First-principles data

- cubic CaTiO3 (Pm-3m): GGA-PBEsol density 3.973 g/cm³, mean distance to the nearest neighbour 2.081 Å, lattice constant a 3.844 Å, mean distance from the Ti site to its 6 nearest neighbours 1.922 Å; vs observed: a = 3.897 Å (cubic perovskite, high-temperature phase, above 1634 K); CaTiO3 (perovskite, Pnma): density 4.01 g/cm³ (from specific gravity)
- In3AlN4 (C2/m): GGA-PBEsol electron effective mass 0.12 electron masses